PET-MAD-S 1.6 (machine-learned potential) run on Hf₃TiN₄ (I4/mmm), +2.4% biaxial strain in the (001) plane finished: E_strained − E_unstrained = 21.66 meV per atom, average of the two in-plane principal stresses (tension taken as positive) = 12.13 GPa
DFT (r2SCAN) run on CsSnCl2Br (P4/mmm), +3% biaxial strain in the (001) plane, other dimensions held (remark: doubtful) finished: E_strained − E_unstrained = 11.37 meV per atom
rigid-ion Morse (force field) run on SnGeO₄ (Cmmm), +1% uniaxial strain along [001] finished: E_strained − E_unstrained = 1.199 meV per atom, uniaxial stress (tension positive) = 3.592 GPa
Buckingham (force field) run on alpha-PbO2-type titanium dioxide, +1.6% uniaxial strain along [001] finished: E_strained − E_unstrained = 2.162 meV per atom, uniaxial stress (tension positive) = 4.324 GPa
PET-OMat-S (machine-learned potential) run on ZrGeSi (C2/c), -3.6% uniaxial strain along [001] finished: E_strained − E_unstrained = 16.68 meV per atom, uniaxial stress (tension positive) = -8.531 GPa
GFN1-xTB (tight binding) run on CuAu-ordered GaAlAs2 (P-4m2), -1% biaxial strain in the (001) plane finished: E_strained − E_unstrained = 1.215 meV per atom, average of the two in-plane principal stresses (tension taken as positive) = -0.869 GPa
RPBE run on rock-salt yttrium nitride, +0.8% uniaxial strain along [110] finished: E_strained − E_unstrained = 0.823 meV per atom, uniaxial stress (tension positive) = 2.163 GPa
PET-OMat-S (machine-learned potential) run on pyrite-type ZnSe2 (Pa-3), -3% uniaxial strain along [110], other dimensions held finished: E_strained − E_unstrained = 6.108 meV per atom, uniaxial stress (tension positive) = -3.146 GPa
PET-OMAD-S (machine-learned potential) run on Y₃TlZnP₄ (P-43m), +1.6% biaxial strain in the (001) plane, other dimensions held finished: E_strained − E_unstrained = 4.332 meV per atom, average of the two in-plane principal stresses (tension taken as positive) = 1.435 GPa
PET-OMAD-S (machine-learned potential) run on Zn₂BiNbN₄ (Pm), +1.5% biaxial strain in the (010) plane, other dimensions held finished: E_strained − E_unstrained = 5.190 meV per atom, average of the two in-plane principal stresses (tension taken as positive) = 4.102 GPa
DFT (PBEsol) run on wurtzite cadmium sulfide, +2% uniaxial strain along [11-20], other dimensions held finished: E_strained − E_unstrained = 2.141 meV per atom, uniaxial stress (tension positive) = 1.686 GPa
DFT (PBE) run on Co₃NiSi₈ (C2/m), +2.4% biaxial strain in the (100) plane, other dimensions held (remark: doubtful) finished: E_strained − E_unstrained = 17.70 meV per atom